| Compound | Space group | Functional | Result |
|---|---|---|---|
| NiAlP | F4̄3m | r2SCAN | 3d-projected electron count per Ni site in the occupied bands 8.9; Ni 3d-band center vs. EF (occupied states) -3.63 eV; 3p-projected electron count per Al site in the occupied bands 1.9; 3p-projected electron count per P site in the occupied bands 3.8; P 3p-band center vs. EF (occupied states) -5.58 eV |
| Sc6RhAl5 | Cmmm | r2SCAN | 3d-projected electron count per Sc site in the occupied bands 1.9; Sc 3d-band center vs. EF (occupied states) -2.10 eV; 4d-projected electron count per Rh site in the occupied bands 8.3; Rh 4d-band center vs. EF (occupied states) -2.93 eV; 3p-projected electron count per Al site in the occupied bands 2.4; Al 3p-band center vs. EF (occupied states) -2.76 eV |
| La6ZnIn | I4/mmm | r2SCAN | 5d-projected electron count per La site in the occupied bands 2.3; La 5d-band center vs. EF (occupied states) -1.07 eV; 4f-projected electron count per La site in the occupied bands 0.1; La 4f-band center vs. EF (occupied states) -0.74 eV; 3d-projected electron count per Zn site in the occupied bands 10; Zn 3d-band center vs. EF (occupied states) -7.14 eV |
| Sr2MnS2F2 | P-4m2 | r2SCAN | 3d-projected electron count per Mn site in the occupied bands 5.4; band center ε_3d − E_VBM of occupied Mn states -2.05 eV; 3p-projected electron count per S site in the occupied bands 5.3; band center ε_3p − E_VBM of occupied S states -1.82 eV; 2p-projected electron count per F site in the occupied bands 5.8; band center ε_2p − E_VBM of occupied F states -4.73 eV |
| BaCa₂Ag₂ | Cmc2₁ | r2SCAN | 5p-projected electron count per Ba site in the occupied bands 6.0; Ba 5p-band center vs. EF (occupied states) -14.45 eV; 4d-projected electron count per Ag site in the occupied bands 9.9; Ag 4d-band center vs. EF (occupied states) -5.02 eV |
| KNiAs | C2/m | r²SCAN+rVV10 | 4p-projected electron count per As site in the occupied bands 4.1; As 4p-band center vs. EF (occupied states) -2.96 eV |
| MgZrRh4Zn2 | P4/mmm | r2SCAN | 4d-projected electron count per Zr site in the occupied bands 3.0; Zr 4d-band center vs. EF (occupied states) -2.88 eV; 4d-projected electron count per Rh site in the occupied bands 8.6; Rh 4d-band center vs. EF (occupied states) -2.18 eV; 3d-projected electron count per Zn site in the occupied bands 10; Zn 3d-band center vs. EF (occupied states) -6.76 eV |
| FeIn₂Te₄ | I4̄ | r²SCAN+rVV10 | 3d-projected electron count per Fe site in the occupied bands 6.5; band center ε_3d − E_VBM of occupied Fe states -3.08 eV; 5s-projected electron count per In site in the occupied bands 1.1; band center ε_5s − E_VBM of occupied In states -6.22 eV; 5p-projected electron count per In site in the occupied bands 1.7; 5s-projected electron count per Te site in the occupied bands 1.7 |
| HfCuGe | I4/mmm | r2SCAN | 5d-projected electron count per Hf site in the occupied bands 3.2; Hf 5d-band center vs. EF (occupied states) -2.43 eV; 3d-projected electron count per Cu site in the occupied bands 9.7; Cu 3d-band center vs. EF (occupied states) -3.40 eV; 4s-projected electron count per Ge site in the occupied bands 1.3; Ge 4s-band center vs. EF (occupied states) -9.42 eV |
| RbKPdAs | Ama2 | r²SCAN+rVV10 | 4s-projected electron count per As site in the occupied bands 1.7; As 4s-band center vs. EF (occupied states) -10.07 eV; 4p-projected electron count per As site in the occupied bands 4.3; As 4p-band center vs. EF (occupied states) -1.77 eV |
| Pd₁₅CuBi₄ | P4/mmm | r2SCAN | 6p-projected electron count per Bi site in the occupied bands 2.9; Bi 6p-band center vs. EF (occupied states) -4.70 eV |
| NbNiRhZn | I4̄m2 | r2SCAN | 4d-projected electron count per Nb site in the occupied bands 4.4; Nb 4d-band center vs. EF (occupied states) -3.20 eV; 3d-projected electron count per Ni site in the occupied bands 8.8; Ni 3d-band center vs. EF (occupied states) -2.41 eV; 4d-projected electron count per Rh site in the occupied bands 8.4; Rh 4d-band center vs. EF (occupied states) -3.43 eV |